Computed values

We ran r2SCAN shifted to the HSE06 gap on Tl2TcCl2F4 in C2/m and found that its 589 nm refractive index for polarization 25° off the c-axis is 1.88, its refractive index n_b at 589 nm is 1.93 and its n (λ = 589 nm, E at 22° to a) is 2.05.

We ran r2SCAN shifted to the HSE06 gap on ZnScRhO4 in Imma and found that its refractive index n_a at 589 nm is 2.32, its refractive index n_b at 589 nm is 2.27 and its n_c(589 nm) is 2.23.

When Li3FeAl2O6 in C2/m is calculated with r2SCAN+U shifted to the HSE06 gap, the n(589 nm, E ⊥ ab) is 1.78, the refractive index n_a at 589 nm is 1.88 and the refractive index n_b at 589 nm is 1.88.

When EuCuSeF in P4/nmm is calculated with r2SCAN shifted to the HSE06 gap, the n_o(589 nm) is 2.71 and the n_c(589 nm) is 2.50.

When Gd2Cu2O2TeS in P4mm is calculated with r2SCAN shifted to the HSE06 gap, the n_o(589 nm) is 3.04 and the n_c(589 nm) is 2.89.

We ran r2SCAN+rVV10 shifted to the HSE06 gap on KAuS2 in P4/mbm and found that its n_o(589 nm) is 2.53 and its n_c(589 nm) is 3.45.

We ran r2SCAN shifted to the HSE06 gap on Cs2PdIrO6 in P-3m1 and found that its n_o(589 nm) is 2.34 and its n_c(589 nm) is 3.53.

We ran r2SCAN+U+rVV10 shifted to the HSE06 gap on VMoO5 in P1 and found that its n (λ = 589 nm, E at 43° to a) is 2.41, its 589 nm refractive index for polarization 46° off the c-axis is 2.48 and its index of refraction at 20° to the b-axis for a wavelength of 589 nm is 3.23.

We ran r2SCAN+U shifted to the HSE06 gap on CuCoGaF6 in P-31c and found that its n_o(589 nm) is 1.66 and its n_c(589 nm) is 1.64.

We ran r2SCAN+U shifted to the HSE06 gap on Ca2ScWO6 in C2/m and found that its n (λ = 589 nm, E at 60° to a) is 2.24, its 589 nm refractive index for polarization 37° off the c-axis is 2.31 and its index of refraction at 27° to the b-axis for a wavelength of 589 nm is 2.32.

We ran r2SCAN shifted to the HSE06 gap on CeAc2N3 in Cmc21 and found that its refractive index n_a at 589 nm is 2.08, its refractive index n_b at 589 nm is 1.98 and its n_c(589 nm) is 2.06.

We ran r2SCAN+U shifted to the HSE06 gap on Mg3VO4 in Cmmm and found that its refractive index n_a at 589 nm is 1.84, its refractive index n_b at 589 nm is 1.84 and its n_c(589 nm) is 1.91.

When C10H10F2N6O6 in P2_1/c is calculated with r2SCAN+rVV10 shifted to the HSE06 gap, the 589 nm refractive index for polarization 38° off the c-axis is 1.47, the n (λ = 589 nm, E at 34° to a) is 1.82 and the refractive index n_b at 589 nm is 2.06.

We ran r2SCAN shifted to the HSE06 gap on BiNbO4 in C2/c and found that its 589 nm refractive index for polarization 23° off the c-axis is 2.09, its refractive index n_b at 589 nm is 2.50 and its n (λ = 589 nm, E at 44° to a) is 2.51.

When BiTiTaO6 in P-31c is calculated with r2SCAN shifted to the HSE06 gap+SOC, the n_o(589 nm) is 2.48 and the n_c(589 nm) is 2.45.

We ran r2SCAN shifted to the HSE06 gap on Pr6N3S4Br in Pnma and found that its refractive index n_a at 589 nm is 2.65, its refractive index n_b at 589 nm is 2.63 and its n_c(589 nm) is 2.69.